{"formula": "KCrSeTe", "sg": "R3m, rhombohedral", "case": "neutral H in an interstitial position, simulation box of 28 atoms", "xc": "PBEsol", "net spin moment of the cell [μB]": 20, "largest spin moment on one atom [μB]": 2.999}
{"formula": "TiSbP3", "sg": "Pm, monoclinic", "xc": "r2SCAN", "transverse speed of sound in a polycrystal [km/s]": 2.553, "elastic Debye temperature [K]": 320.8}
{"formula": "AuCu2GaTe4 (gold copper gallium telluride)", "sg": "I-42m, tetragonal", "case": "substitutional Cd impurity at the Ga site, 1 out of 4", "xc": "HSE06", "density of states within about 0.4 eV of the Fermi level [states/eV per atom]": 0.480}
{"formula": "Ca4IrO6 (calcium iridium oxide)", "sg": "R-3c, rhombohedral", "case": "substitutional La impurity at the Ca site (8-fold site), 1 out of 16", "xc": "r2SCAN", "remark": "doubtful", "substitution energy [eV]": -1.90}